Calculated properties

r2SCAN predicts that Bi3Ag5Sb4 [Pmm2] has a density of states within about 0.4 eV of the Fermi level of 0.380 states/eV per atom.

GFN1-xTB (tight binding) gives ReMo3S8 [Pmm2] (+1% [100] uniaxial strain, lateral dimensions fixed) a density of states within about 0.4 eV of the Fermi level of 0.232 states/eV per atom.

PBE predicts that Ni3CoSi8 [C2/m] (+1% [010] uniaxial strain, lateral dimensions fixed) has a density of states within about 0.4 eV of the Fermi level of 0.201 states/eV per atom.

PBE predicts that VNb2Ta3N6 [P-6] (-0.5% uniaxial deformation along [0001]) has a density of states within about 0.4 eV of the Fermi level of 0.166 states/eV per atom, an energy relative to the unstrained cell of 0.523 meV/atom and a uniaxial stress, positive in tension of -2.900 GPa.